DFT results

SiH4/CoSi2(111) (Si-terminated) with 2.7 Cp/nm² preadsorbed, A = 1.49 nm² | rev-vdW-DF2 (remark: the search may have missed a lower arrangement of the layer) | d(Si–H) in the adsorbate 1.49 angstrom